Simulation summary

PET-OMat-S+D3(BJ) (machine-learned potential) predicts that ZrPtSi (F$\bar{4}$3m, No. 216) has a bulk modulus of 160 GPa.